Calculated properties

Within optB88-vdW//rev-vdW-DF2, the surface step Ru(CH3C(CH)C(CH2)CH3)(CO)3* → Ru(CO)3* + CH3C(CH)C(CH2)CH3* on the Ru(10-15) surface (remark: the same calculation in rev-vdW-DF2 missed its lab check) is found to have a reaction barrier measured from the adsorbed reactant of 0.45 eV.
Within rev-vdW-DF2, the bond scission of adsorbed HCO that gives CO* and H* on nickel (111) (remark: this method missed its lab check) is found to have a reaction barrier measured from the adsorbed reactant of 0.21 eV.
SiH2I(ads) → SiH2(ads) + I(ads) on Si-terminated tetragonal MoSi2(112) was studied in RPBE//rev-vdW-DF2, where its reaction barrier measured from the adsorbed reactant equals 0.40 eV.
the surface reaction SiClI3* → SiClI2* + I* on the Si-terminated MnP-type RhSi(011) surface (axes b < a < c) was studied in rev-vdW-DF2 (remark: this method missed its lab check; a reactant or product has no intact minimum; further bonds break past the saddle), where its reaction barrier measured from the adsorbed reactant equals 0.00 eV and its ETS − E(gas-phase reactant) equals -0.96 eV.